Calculated properties

Q: What does DD-RSH-CAM give for BrCa4ClH6 in C2/m, #12 ((010) plane strained biaxially by -0.75%)?
A: The theoretical Eg (direct) is 3.530 eV.

Task: estimate the SCAN+rVV10 result for K5InO2S in P4/mmm.
Answer: theoretical electronic band gap 0.00 eV